Computed values

We ran harmonic transition-state theory on r²SCAN+rVV10//rev-vdW-DF2 on the reaction SiH2* → SiH* + H* on Ru/Si-terminated CsCl-type RuSi(110) (remark: the same calculation in rev-vdW-DF2 missed its lab check on barriers) and found that its log10 of the forward rate constant in s⁻¹ at 200 °C is 9.4, its log10 of the forward rate constant in s⁻¹ at 300 °C is 10.1, its log10 of the forward rate constant in s⁻¹ at 400 °C is 10.6 and its log10 of the reverse rate constant in s⁻¹ at 300 °C, per site at unit coverages is 10.1. We ran RPA+rSE@PBEsol//r²SCAN+rVV10 on HF adsorbed on amorphous Si3N4 with 4.3 NH2 and 4.3 NH per nm² (coverage 0.86 per nm², intact) (remark: not checked against measurements; one small patch, and a learned potential made the glass; the surface is metastable, as it has a lower form) and found that its adsorption energy, defined as E(adsorbate/surface) − E(surface) − E(free adsorbate) is -0.92 eV. We ran PBEsol on Al substituting for Ru at the Σ5 (310)[001] symmetric tilt grain boundary in RuAl with the CsCl structure (0.84 nm² per antisite atom) (remark: not checked against measurements) and found that its minimum segregation energy over all sites, relative to a substitutional site in bulk RuAl (negative if bound) is -1.20 eV. When adsorbed CHCHCCCH on the Si-terminated (011) facet of IrSi (axes chosen so that b < a < c) is calculated with rev-vdW-DF2, the shortest C–Si bond length between adsorbate and surface is 1.84 Å, the shortest C–Ir bond length between adsorbate and surface is 2.07 Å, the longest C-H bond length in the adsorbate is 1.10 Å and the length of the longest C-C bond within the adsorbed species is 1.43 Å. When the etch step (*Si)2(*SiH)SiH + HCl(g) → (*Si)2SiHCl + *SiH2 (HCl breaking the Si-Si dimer bond; biaxially strained by +2%) on H-terminated Si(100)-(2×1) (one H per dimer atom) (1.23 nm² surface cell) is calculated with r²SCAN+rVV10 (remark: its k-points omit Γ, so the gap may be too wide), the highest occupied orbital energy of the initial slab on the absolute vacuum scale is -5.44 eV and the energy of the lowest unoccupied state of the initial slab, referenced to vacuum is -3.79 eV. When a Ga atom (with a share of the trapped electrons; neighbours O at 1.86, 1.91 and 1.91 Å; nearest metal Ga at 2.57 Å; 1.65 Å from the defect) at an O vacancy (charge 0; the missing O was bonded to 2 Ga and 1 Zn; nearest metals Ga at 1.4 Å, Ga at 1.7 Å, Zn at 2.0 Å, Zn at 3.0 Å and In at 3.2 Å) in amorphous mixed oxide of indium, gallium and zinc in the atomic proportions 2:1:2 is calculated with HSE06 ΔSCF on r²SCAN geometries (remark: not checked against measurements; a learned potential made the glass), the Ga 2p core-level binding energy shift relative to the Ga average in the defect-free film is -0.38 eV. When the gas-phase reaction Al(N(CH3)2)2Cl → Al(N(CH3)2)(CH3N)Cl + CH3 is calculated with CCSD(T)//PBE0-D3(BJ) (remark: not checked against measurements), the ΔrH(298 K) is 364.8 kJ mol⁻¹. We ran DD-RSH-CAM on a Ca substitutional on Ga in monoclinic gallium sesquioxide (4i Wyckoff site, 6 O neighbours, mean distance 2.00 Å) (remark: a lower state may be missing; this method missed its lab check on levels) and found that its emission FWHM at 300 K for electron capture in charge state 0 is 0.72 eV. When F solute at the Rh Σ5(210)[001] STGB (fcc) (areal solute density 1.24 atoms/nm²) is calculated with r2SCAN (remark: this method missed its lab check), the most negative segregation energy among the sites, from the most stable site in bulk Rh (negative = attractive) is -1.38 eV. When a free pair of neutral rubidium and niobium atoms (lowest state found, repulsive part of V(R), classical collision of moving Nb with stationary Rb, lab-frame projectile energy) is calculated with scalar-relativistic r²SCAN (remark: not checked against measurements), the nuclear stopping cross-section Sn(E) at E = 209 eV is 520 eV Å², the nuclear stopping cross-section Sn(E) at E = 626 eV is 967 eV Å², the nuclear stopping cross-section Sn(E) at E = 2087 eV is 1700 eV Å² and the nuclear stopping cross-section Sn(E) at E = 6261 eV is 2640 eV Å². When B substituting for one Ti atom at a depth of 1.1 Å in Si/Ti-terminated Ti5Si3(0001) (optimized geometry has B off its nominal site) is calculated with rev-vdW-DF2, the height h of B above the top atoms of the bare surface is -0.07 Å, the off-center displacement of B is 1.06 Å, the B–Si NN distance is 2.12 Å, the atoms-in-molecules (AIM) charge of boron is -1.00 e and the largest atomic displacement in the host lattice is 0.24 Å. When Os on Al's site in α-Al2O3 [R-3c] (net spin 3 μB at charge +2 and 2 μB at charge +1) is calculated with HISS (remark: such values missed their lab check), the Franck–Condon shift dFC in charge state +2, from the geometry of charge state +1 is 1.12 eV, the Huang–Rhys factor in charge state +2, starting from the geometry of charge state +1 is 13, the effective mode energy in charge state +2, one-dimensional +2/+1 configuration coordinate is 80 meV, the Franck–Condon shift dFC in charge state +1, from the geometry of charge state +2 is 1.13 eV, the Huang–Rhys factor in charge state +1, starting from the geometry of charge state +2 is 13 and the effective mode energy in charge state +1, one-dimensional +2/+1 configuration coordinate is 80 meV. When gaseous HfH2F⁻ (singlet, anion of: fluorodihydridohafnium) is calculated with r²SCAN-D4//ωB97X-D3(BJ), the ΔE(singlet → triplet) excluding zero-point energy is 0.18 eV. When an O vacancy holding two H in amorphous In-Ga-Zn oxide (In:Ga:Zn = 10:1:1) (mean over sites) is calculated with HSE06 (relaxed in HSE06) + transition-state theory with r²SCAN prefactors (remark: a learned potential made the glass; not checked against measurements; in r2SCAN it would probably ionise first at some sites; a larger cell would probably lower r2SCAN's barrier at most sites), the log₁₀(k/s⁻¹), 2 M–H → M–H + hydroxyl via the lowest barrier, charge state 0, 100 °C is -5.2, the log₁₀(k/s⁻¹), 2 M–H → M–H + hydroxyl via the lowest barrier, charge state 0, 250 °C is 0.1 and the log₁₀(k/s⁻¹), 2 M–H → M–H + hydroxyl via the lowest barrier, charge state 0, 400 °C is 3.1. When CH3C(CH)N adsorbed on the Co(0001) surface is calculated with RPBE//rev-vdW-DF2 (remark: the same calculation in rev-vdW-DF2 missed its lab check), the formation energy taking CH4(g), NH3(g) and H2(g) as reference states is 4.33 eV. When a free pair of neutral fluorine and hafnium atoms (energies in the center-of-mass system, collision at zero impact parameter, lowest state found) is calculated with scalar-relativistic PBE0 (remark: not checked against measurements), the closest-approach distance at 300 eV is 0.690 Å, the closest-approach distance at 1000 eV is 0.4901 Å and the closest-approach distance at 3000 eV is 0.3353 Å. When the initial uptake of tricarbonyl(trimethylenemethane)ruthenium after the inhibitor iodoethane (100 Pa; a layer with a one-molecule gap in each cell wherever it stays) on bare Ru(0001) against SiOCH (modelled by methylated amorphous SiO2 with 2.8 Si-CH3 and 1.4 OH per nm²) (precursor supplied at 10 Pa) is calculated with transition-state theory on rev-vdW-DF2//r²SCAN+rVV10 (no better than guessing on published processes) (remark: this method missed its lab check on sticking probabilities; first steps on ideal surfaces, not a film's selectivity; one patch of a glass that a learned potential made; the limits are for a further step that takes 1 s or no time; the slab may have a lower form; this approach missed its lab check on selectivity; uptake on Ru(0001) may be too high; uptake on SiOCH may be too low), the lower limit of log10 r_uptake(Ru(0001)) − log10 r_uptake(SiOCH) at 250 °C is 9.9, the lower limit of log10 r_uptake(Ru(0001)) − log10 r_uptake(SiOCH) at 350 °C is 9.0, the upper bound on log10 of the uptake-rate ratio, Ru(0001) to SiOCH, at 250 °C is 12.3 and the upper bound on log10 of the uptake-rate ratio, Ru(0001) to SiOCH, at 350 °C is 13.1. We ran r²SCAN-D4//ωB97X-D3(BJ) on the gas-phase reaction HfCp2Cl2 + cyclo[OSiH2OSiH2OSiH2] → Hf(OSiH2OSiH2OSiH2Cl)Cp2Cl (second reactant: a molecular model of a siloxane ring of three Si; surface modeled: silica) (remark: not checked against measurements) and found that its H(TS) − H(separated reactants) at 298 K on the singlet (S = 0) surface is 97.0 kJ mol⁻¹. When Nb(CH3)3Cl2 + SiH4 → Nb(SiH3)(CH3)3Cl + HCl (silylation, gas phase) is calculated with CCSD(T)//ωB97X-D3(BJ) (remark: not checked against measurements), the ΔrH(298 K) is 156.4 kJ mol⁻¹. We ran PBE0-D3(BJ)//ωB97X-D3(BJ) on the gas-phase protolysis Ru(EtCp)(dmpd) + CH3OH → Ru(CH3O)(EtCp) + Hdmpd (Hdmpd: 2,4-dimethyl-1,3-pentadiene, dmpd: 2,4-dimethylpentadienyl) (remark: the same calculation in ωB97M-V missed its lab check on transition metals' reaction enthalpies) and found that its ΔrH(298 K) is 176.1 kJ mol⁻¹. When interstitial H next to interstitial H in CuAu-I ordered InGaAs2 [P-4m2] (an ordered alloy, in its lowest form at each charge) is calculated with r2SCAN (remark: not checked against measurements), the lowest principal value of the force dipole tensor at defect charge q = 0 (positive when it dilates the crystal) is 2.4 eV, the intermediate eigenvalue of the elastic dipole tensor in charge state 0 (positive for lattice expansion) is 2.4 eV and the elastic dipole tensor, max. principal value (q = 0, > 0 for expansion) is 2.7 eV. When free-standing ML h-BN containing the Ge_B–H adatom complex is calculated with dielectric-dependent range-separated hybrid r²SCAN, the q at EF = E_VBM + Eg/2 is 0.00 e, the highest stable charge state is 1 e and the minimum stable defect charge q_min is -1 e. We ran r²SCAN+rVV10 on the removal of one surface atom as TiF4(g) on initially bare rutile TiO2(110), after replacing 1.7 O per nm² by 2 F each (1.15 nm² cell) (remark: not checked against measurements; a rebuilt layer, which a real surface needn't reach; an upper bound; sensitive to the slab's thickness) and found that its removal energy at the easiest site found, with any ligands taken from the surface is 6.60 eV. When the reaction O-H* + MoO2Br2 → O-MoO2Br* + HBr on amorphous Ta2O5 with 4.7 OH per nm² (1.27 nm² cell, gas at 10 Pa) is calculated with transition-state theory on r²SCAN+rVV10 (remark: this method missed its lab check on sticking probabilities; a lower path may exist; one patch of a glass that a learned potential made; the product isn't quite the equation's; the slab has a lower form; with estimated vibrations), the log10 of the backward rate constant (s⁻¹) at 250 °C is 11.2. We ran transition-state theory on r²SCAN+rVV10 on the reaction MoOCl4 → MoOCl3* + Cl* at a full inhibitor layer of butanal (bound by butanal → C4H7O* + ½ H2; 5.9 per nm²), less one molecule per cell, on clean Mo(110) (surface cell area 1.54 nm², p = 10 Pa) (remark: not checked against measurements; a product has no bond to the surface, and might desorb; from a constrained structure, not a true saddle; the adsorbed precursor is ionized, so this holds only at about one per cell; the product can fall back, so it assumes a further step that takes 1 s; the rate leaves out the wait in a deeper state, so may be far too fast; the top may be a constrained point on the way into the layer; with estimated vibrations) and found that its log10 of the site-normalized net reaction rate in s⁻¹ at 250 °C, with competing channels neglected is 0.3, its log10 of the site-normalized net reaction rate in s⁻¹ at 400 °C, with competing channels neglected is -0.1 and its log10 of the site-normalized net reaction rate in s⁻¹ at 550 °C, with competing channels neglected is -1.7. We ran r²SCAN+rVV10 on phosphosilicate glass with one P to eight Si (modelled as Si32P4O74) (over 5 cells of 110 atoms) (remark: the glass is a bond-switching model) and found that its density is 2.31 g/cm³. We ran PBEsol on polar Pca2₁ Hf0.5Zr0.5O2 containing Y on 6.25% of cation sites together with compensating O-site vacancies on 1.56% of O sites ((111) layer strained biaxially by 0%, random alloy modelled by a single Hf15Zr15Y2O63 SQS, no domain walls, long axis as 1 and polarization direction as 3, fluorite taken as the nonpolar reference) (remark: not checked against measurements) and found that its d33,f along the film normal is -1.79 pm/V. When the dissociation of SiN(C(CH3)(NCH3))(CH3)* into Me-amd* and Si* on the Ni(111) surface (Me-amd: N,N'-dimethylacetamidinate) is calculated with RPBE//rev-vdW-DF2, the transition-state energy relative to the adsorbed reactant is 0.80 eV. When the second intermediate in the aqueous cleavage of the Si-N bond of Si(OH)2F-NHSiH3 (a cluster model of silicon nitride) by water (helped by H3PO4) (3 further explicit waters, etchant at 1 mol/L, associative path; at this point: adduct) is calculated with B3LYP-D4/C-PCM, the Si-N bond distance (bond to the leaving group) is 1.851 Å. We ran B2GP-PLYP-D3(BJ)//ωB97X-D3(BJ) on the gas-phase reaction e + YOF → YF + O⁺ + 2e (remark: not checked against measurements) and found that its thermochemical onset at 0 K is 19.79 eV. We ran ωB97M-V/C-PCM//B3LYP-D4 with no outer waters on the aqueous equilibrium [YF4(H2O)3]⁻ + F⁻ ⇌ [YF5(H2O)]²⁻ + 2 H2O (remark: the same calculation in ωB97M-V/SMD missed its lab check) and found that its log stability constant (log₁₀ K) at 25 °C is 13.2. We ran CCSD(T)//ωB97X-D3(BJ) on the gas-phase ion-pair formation e⁻ + PbMe → Pb⁺ + CH3⁻ + e⁻ (remark: not checked against measurements) and found that its thermochemical onset at 0 K is 8.51 eV.